DFT results

hydrogen interstitial in an tungsten(110)/amorphous HfO2/tungsten(110) stack, d = 1.6 Å from the electrode's outermost plane, interface 1, 8.8×10¹³ cm^-2 by HSE06 (remark: one site in one model; not checked against measurements) => defect formation energy at the electrode Fermi level, referenced to H2 molecules -0.79 eV
interstitial H in a stack of monoclinic HfO2(010) between Mo(110) electrodes with 5.6 more O per nm², 4.1 Å from the electrode's outer plane at interface 1, in the monoclinic HfO2, 9.4×10¹³ per cm² by r²SCAN (remark: one site in one model; the defect moves or rebonds away from this site; only one void was searched; not checked against measurements) => defect formation energy at the electrode Fermi level, referenced to H2 molecules 0.90 eV
substitutional Al at the Ta site in an amorphous Al2O3 stack between TaN(001) electrodes with 4.8 extra O/nm², outermost electrode layer at interface 1, site coordinated by 5 N + 1 O, 8.0×10¹³ cm⁻² by HSE06 (remark: one site in one model; a hybrid's energy for a metal is a doubtful reference; not checked against measurements) => formation energy at the electrode's Fermi level (against fcc Al and bcc Ta) -0.35 eV
substitutional Al at the Zr site in an amorphous ZrO2 stack between TiN(001) electrodes with 5.2 extra O/nm², N = 8.6×10¹³ cm⁻², a-ZrO2 site coordinated to 6 O, 8.4 Å from the electrode's outermost plane at interface 1 by LAK (remark: one site in one model; includes a wider rearrangement of the stack; not checked against measurements) => formation energy at the electrode's Fermi level, against fcc Al and hcp Zr 2.03 eV
oxygen interstitial in an ruthenium(0001)/amorphous Al2O3/ruthenium(0001) stack, d = 1.4 Å from the electrode's outermost plane, interface 2, 10.5×10¹³ cm^-2 by HSE06 (remark: one site in one model; run without spin; not checked against measurements) => defect formation energy at the electrode Fermi level, referenced to O2 molecules -2.99 eV
H on O's site in a stack of amorphous HfO2 between TiN(001) electrodes with 5.2 more O per nm², 9.5 Å from the electrode's outer plane at interface 1, in the amorphous HfO2, at a site bonded to 4 Hf, 8.6×10¹³ per cm² by LAK (remark: one site in one model; includes a wider rearrangement of the stack; not checked against measurements) => E_f at the electrode's EF (H2 and O2 molecule references) 4.24 eV
interstitial hydrogen in an orthorhombic-phase Hf0.5Zr0.5O2 stack with (001)-oriented tungsten top and bottom electrodes, located in the electrode at a distance of 3.0 Å from interface #1, areal concentration 7.5×10¹³ cm⁻² by HSE06 (remark: one site in one model; not checked against measurements) => defect formation energy at the electrode Fermi level, referenced to H2 molecules 0.52 eV
interstitial C in a stack of amorphous SiO2 between Ru(0001) electrodes with 1.1 more O per nm², 1.0 Å from the electrode's outer plane at interface 1, 10.5×10¹³ per cm² by PBEsol (remark: one site in one model; not checked against measurements) => formation energy at the electrode's Fermi level (against graphite) -0.09 eV
O vacancy in an O-enriched stack of amorphous SiO2 between Mo(110) electrodes, 1.8 extra O per nm², d = 1.6 Å from the electrode's outermost plane, interface 2, 3 Mo + 1 Si coordination, 8.9×10¹³ cm^-2 by PBEsol (remark: one site in one model; only metastable here; includes a wider rearrangement of the stack; not checked against measurements) => defect formation energy at the electrode Fermi level, referenced to O2 molecules 4.08 eV, scavenging energy for moving this site's O to an interstitial site inside the electrode (negative = favourable) 3.15 eV
interstitial H in a stack of orthorhombic Hf0.5Zr0.5O2 between TiN(111) electrodes, located in the electrode at a distance of 2.6 Å from interface #1, areal concentration 6.3×10¹³ cm⁻² by PBEsol (remark: one site in one model; not checked against measurements) => defect formation energy at the electrode Fermi level, referenced to H2 molecules 1.93 eV
substitutional La at the Al site in an amorphous Al2O3 stack between TiN(001) electrodes with 5.2 extra O/nm², 3.6 Å from the electrode's outer plane at interface 1, in the amorphous Al2O3, at a site bonded to 1 N + 5 O, 8.6×10¹³ per cm² by r²SCAN (remark: one site in one model; the defect moves or rebonds away from this site; includes a wider rearrangement of the stack; not checked against measurements) => formation energy at the electrode's Fermi level (against double hcp La and fcc Al) -2.37 eV
interstitial H in a stack of monoclinic HfO2(001) between TaN(001) electrodes, 3.3 Å inside the electrode from interface 1, 7.5×10¹³ per cm² by PBEsol (remark: one site in one model; includes a wider rearrangement of the stack; not checked against measurements) => defect formation energy at the electrode Fermi level, referenced to H2 molecules 0.76 eV
Al_Hf in a stack of (001)-oriented m-HfO2 between (001)-oriented Ti3AlC electrodes, in monoclinic HfO2, 5.2 Å from the outermost electrode layer at interface 1, site with 7 O nearest neighbours, areal density 7.5×10¹³ cm⁻² by HSE06 (remark: one site in one model; run without spin; a hybrid's energy for a metal is a doubtful reference; not checked against measurements) => formation energy at the electrode's Fermi level, against fcc Al and hcp Hf 1.37 eV
Pt vacancy in a stack of amorphous HfO2 between Pt(111) electrodes, outermost electrode layer at interface 1, site coordinated by 1 O + 9 Pt, 9.9×10¹³ cm⁻² by r²SCAN (remark: one site in one model; not checked against measurements) => formation energy at the electrode's Fermi level (against fcc Pt) 0.73 eV
V_O in W(110)/a-Al2O3/W(110), N = 8.8×10¹³ cm⁻², a-Al2O3 site coordinated to 3 Al, 3.7 Å from the electrode's outermost plane at interface 1 by HSE06 (remark: one site in one model; not checked against measurements) => defect formation energy at the electrode Fermi level, referenced to O2 molecules 6.23 eV, scavenging energy for moving this site's O to an interstitial site inside the electrode (negative = favourable) 6.94 eV
O vacancy in TiN(001)/a-Ta2O5/TiN(001), N = 8.6×10¹³ cm⁻², a-Ta2O5 site coordinated to 3 Ta, 5.1 Å from the electrode's outermost plane at interface 1 by HSE06 (remark: one site in one model; includes a wider rearrangement of the stack; not checked against measurements) => defect formation energy at the electrode Fermi level, referenced to O2 molecules 5.39 eV, E(O in the electrode on an inner N site, that N displaced towards or into the interface) − E(O at this site) 6.27 eV, ΔE(O at this site + existing V_N in electrode → O on the N site), negative if downhill 1.22 eV, energy to move O from this site to the nearer interface (negative if favorable) 2.10 eV
Al_Ta in a stack of (001)-oriented m-HfO2 between (001)-oriented TaC electrodes, outermost electrode layer at interface 1, site coordinated by 5 C + 1 O, 7.5×10¹³ cm⁻² by r²SCAN (remark: one site in one model; includes another atom's leaving its site; not checked against measurements) => formation energy at the electrode's Fermi level (against fcc Al and bcc Ta) 1.75 eV
C on O's site in a stack of amorphous Al2O3 between Mo(110) electrodes, outermost electrode layer at interface 1, site coordinated by 1 Al + 3 Mo, 8.9×10¹³ cm⁻² by PBEsol (remark: one site in one model; the defect moves or rebonds away from this site; not checked against measurements) => defect formation energy at the Fermi energy of the electrode relative to graphite and O2 molecules 4.33 eV
interstitial O in an W(110)-electroded amorphous SiO2 stack with an areal O excess of 1.8 nm⁻², d = 2.0 Å from the electrode's outermost plane, interface 2, 8.8×10¹³ cm^-2 by r²SCAN (remark: one site in one model; not checked against measurements) => defect formation energy at the electrode Fermi level, referenced to O2 molecules -4.12 eV
oxygen interstitial in an ruthenium(0001)/amorphous HfO2/ruthenium(0001) stack, d = 1.5 Å from the electrode's outermost plane, interface 2, 10.5×10¹³ cm^-2 by PBEsol (remark: one site in one model; not checked against measurements) => defect formation energy at the electrode Fermi level, referenced to O2 molecules -3.20 eV